- Sr4YTe5 (I4/m): PET-OMAD-S (machine-learned potential) (remark: without LO-TO splitting) highest Γ-point phonon frequency 146 1/cm
- RuIr2Co, (100) film, about 8 Å thick ({110} on the underlying tetragonal axes): LDA (remark: doubtful) work function 5.14 eV